DFT results

Compound & Symmetry & Method & Remark & B/G & Speed of longitudinal sound waves [km s⁻¹] & Transverse acoustic velocity [km s⁻¹] & Mean sound speed [km s⁻¹] & Debye temp. [K] & Amorphous limit of the lattice thermal conductivity [W/m·K] \\
\hline
SrNi₂Ga₂ & #129 & r2SCAN meta-GGA & metallic, and in good metals electrons carry most of the heat & 3.19 & 4.32 & 2.03 & 2.29 & 262 & 0.69 \\